tetragonal intermetallic Pt2Au (space group I4/mmm, tetragonal), (110) facet, 4.0 Å film
functional: optB88-vdW
density of states within about 0.2 eV of the Fermi level: 1.797 states/eV per atom

orthorhombic strontium palladium antimonide SrPd2Sb (space group Pnma, orthorhombic), (100) facet, 7.8 Å film
functional: DFT-r2SCAN
density of states within about 0.2 eV of the Fermi level: 0.658 states/eV per atom